Relaxed structures from a DFT study of these cases:
- Pd in place of one Mo atom 0.6 Å below the Si-terminated Mo3Si(110) surface
- Pd in place of one Mo atom 1.5 Å below the Si-terminated Mo3Si(110) surface
- Pd in place of one Mo atom 2.4 Å below the Si-terminated Mo3Si(110) surface
- Pd in place of one Mo atom 4.1 Å below the Si-terminated Mo3Si(110) surface

They can include metastable forms, forms that only their symmetry keeps from distorting, and reference structures, such as a clean host or a free molecule. Many lattices were held, and may come from another functional. Learned potentials proposed many of the starting structures, and made any amorphous part.

A slab (35 Mo, 1 Pd and 16 Si atoms), relaxed in rev-vdW-DF2 with the first 16 atoms held:
52
Lattice="8.4742 0 0 -2.8247 7.9895 0 0 0 23.9" pbc="T T F"
Si 0 0 5.5
Si 4.237 0 5.5
Si -1.412 3.995 5.5
Si 2.825 3.995 5.5
Mo 6.356 1.498 6.365
Mo 0.706 2.497 6.365
Mo 0.706 5.493 6.365
Mo 3.531 6.491 6.365
Mo 2.119 0 7.23
Mo 3.531 1.997 7.23
Mo 4.943 3.995 7.23
Mo -2.119 5.992 7.23
Mo 7.768 0.499 8.095
Mo -0.706 3.495 8.095
Mo 2.119 4.494 8.095
Mo 2.119 7.49 8.095
Si 1.413 2.001 8.929
Si 5.651 1.996 8.94
Si 0.003 5.99 8.935
Si 4.234 5.991 8.93
Mo 3.514 0.517 9.834
Mo 3.549 3.483 9.825
Mo 6.333 4.503 9.834
Mo -2.099 7.476 9.837
Mo -0.7 1.994 10.649
Mo 3.536 7.984 10.649
Mo 0.708 3.994 10.667
Mo 2.12 5.991 10.667
Mo 2.115 1.503 11.555
Mo 4.96 2.484 11.576
Mo 4.938 5.494 11.555
Mo -0.694 6.483 11.552
Si 4.243 0.007 12.401
Si 8.467 0.005 12.399
Si 2.826 3.994 12.419
Si 7.057 3.986 12.4
Mo 6.43 1.445 13.261
Mo 0.595 2.527 13.268
Mo 0.808 5.421 13.269
Mo 3.465 6.586 13.268
Mo 3.509 2.012 14.127
Mo 4.922 4.01 14.127
Mo -2.073 5.972 14.104
Mo -0.672 7.954 14.104
Mo -0.806 3.528 15.07
Mo 2.209 4.43 15.081
Mo 2.054 7.573 15.07
Pd 7.992 0.341 15.239
Si 1.333 2.045 15.644
Si 5.712 1.953 15.625
Si 0.1 5.921 15.646
Si 4.166 6.051 15.644

A slab (35 Mo, 1 Pd and 16 Si atoms), relaxed in rev-vdW-DF2 with the first 16 atoms held:
52
Lattice="8.4742 0 0 -2.8247 7.9895 0 0 0 23.9" pbc="T T F"
Si 0 0 5.5
Si 4.237 0 5.5
Si -1.412 3.995 5.5
Si 2.825 3.995 5.5
Mo 6.356 1.498 6.365
Mo 0.706 2.497 6.365
Mo 0.706 5.493 6.365
Mo 3.531 6.491 6.365
Mo 2.119 0 7.23
Mo 3.531 1.997 7.23
Mo 4.943 3.995 7.23
Mo -2.119 5.992 7.23
Mo 7.768 0.499 8.095
Mo -0.706 3.495 8.095
Mo 2.119 4.494 8.095
Mo 2.119 7.49 8.095
Si 1.411 2.003 8.929
Si 5.651 2 8.934
Si 0.001 5.986 8.929
Si 4.235 5.989 8.934
Mo 3.513 0.51 9.831
Mo 3.547 3.486 9.834
Mo 6.339 4.504 9.834
Mo -2.101 7.48 9.831
Mo 6.356 0 10.658
Mo -0.703 1.995 10.672
Mo 0.706 3.995 10.689
Mo 2.115 5.995 10.672
Mo 2.122 1.51 11.543
Mo -0.71 6.48 11.543
Mo 4.948 2.475 11.552
Mo 4.938 5.514 11.552
Si 4.212 0.029 12.445
Si -2.8 7.96 12.444
Si 2.905 4.01 12.455
Si 6.982 3.98 12.455
Mo 0.638 2.556 13.242
Mo 0.774 5.433 13.242
Mo 6.443 1.413 13.253
Mo 3.443 6.576 13.253
Mo 2.118 0 14.076
Mo 3.635 2.152 14.126
Mo 6.251 5.837 14.126
Mo -0.768 3.549 15.029
Mo 2.18 4.441 15.028
Mo 7.852 0.457 15.067
Mo 2.034 7.533 15.067
Si 1.408 2.016 15.598
Si 0.004 5.974 15.597
Si 5.799 1.815 15.712
Pd 4.941 3.994 15.693
Si 4.088 6.176 15.712

A slab (35 Mo, 1 Pd and 16 Si atoms), relaxed in rev-vdW-DF2 with the first 16 atoms held:
52
Lattice="8.4742 0 0 -2.8247 7.9895 0 0 0 23.9" pbc="T T F"
Si 0 0 5.5
Si 4.237 0 5.5
Si -1.412 3.995 5.5
Si 2.825 3.995 5.5
Mo 6.356 1.498 6.365
Mo 0.706 2.497 6.365
Mo 0.706 5.493 6.365
Mo 3.531 6.491 6.365
Mo 2.119 0 7.23
Mo 3.531 1.997 7.23
Mo 4.943 3.995 7.23
Mo -2.119 5.992 7.23
Mo 7.768 0.499 8.095
Mo -0.706 3.495 8.095
Mo 2.119 4.494 8.095
Mo 2.119 7.49 8.095
Si 1.412 1.994 8.939
Si 5.65 1.997 8.926
Si 0.006 5.988 8.932
Si 4.24 5.994 8.939
Mo 3.51 0.506 9.827
Mo 3.543 3.487 9.833
Mo 6.343 4.511 9.827
Mo -2.096 7.474 9.831
Mo -0.704 2.003 10.648
Mo 3.527 7.985 10.648
Mo 0.715 3.993 10.666
Mo 2.123 5.984 10.666
Mo 4.929 2.507 11.512
Mo 2.117 1.482 11.559
Mo 4.958 5.5 11.559
Mo -0.701 6.487 11.562
Si -1.394 3.981 12.405
Si 2.839 3.984 12.417
Si 1.431 7.977 12.405
Si 8.452 0.016 12.451
Pd 6.491 1.402 13.244
Mo 0.657 2.535 13.292
Mo 0.811 5.419 13.264
Mo 3.478 6.525 13.292
Mo 3.556 1.975 14.107
Mo 4.973 3.979 14.107
Mo -2.087 5.973 14.107
Mo -0.677 7.966 14.107
Mo 8.024 0.319 15.139
Mo -0.732 3.545 15.069
Mo 2.249 4.402 15.074
Mo 2.063 7.497 15.069
Si 5.827 1.872 15.537
Si 0.12 5.907 15.647
Si 1.399 2.017 15.685
Si 4.215 5.998 15.685

A slab (35 Mo, 1 Pd and 16 Si atoms), relaxed in rev-vdW-DF2 with the first 16 atoms held:
52
Lattice="8.4742 0 0 -2.8247 7.9895 0 0 0 23.9" pbc="T T F"
Si 0 0 5.5
Si 4.237 0 5.5
Si -1.412 3.995 5.5
Si 2.825 3.995 5.5
Mo 6.356 1.498 6.365
Mo 0.706 2.497 6.365
Mo 0.706 5.493 6.365
Mo 3.531 6.491 6.365
Mo 2.119 0 7.23
Mo 3.531 1.997 7.23
Mo 4.943 3.995 7.23
Mo -2.119 5.992 7.23
Mo 7.768 0.499 8.095
Mo -0.706 3.495 8.095
Mo 2.119 4.494 8.095
Mo 2.119 7.49 8.095
Si 1.41 1.996 8.929
Si 5.652 1.995 8.933
Si 0.009 5.986 8.941
Si 4.237 5.994 8.929
Mo 3.507 0.513 9.824
Mo 3.506 3.513 9.798
Mo 6.335 4.512 9.824
Mo -2.096 7.474 9.834
Mo -0.67 1.982 10.668
Mo 0.709 3.992 10.683
Mo 2.123 5.99 10.683
Mo 3.557 7.961 10.668
Pd 5.011 2.449 11.541
Mo 2.122 1.51 11.555
Mo 4.933 5.486 11.555
Mo -0.693 6.482 11.552
Si 4.246 0.012 12.414
Si 2.852 3.975 12.423
Si 7.053 3.982 12.414
Si -2.795 7.968 12.408
Mo 6.514 1.386 13.341
Mo 0.629 2.55 13.28
Mo 0.801 5.426 13.272
Mo 3.455 6.546 13.28
Mo 3.53 1.998 14.141
Mo 4.942 3.995 14.142
Mo -2.102 5.986 14.12
Mo -0.696 7.976 14.121
Mo 7.859 0.435 15.129
Mo -0.768 3.534 15.08
Mo 2.184 4.448 15.084
Mo 2.061 7.535 15.08
Si 0.075 5.939 15.65
Si 1.363 2.042 15.654
Si 5.706 1.956 15.67
Si 4.178 6.024 15.654
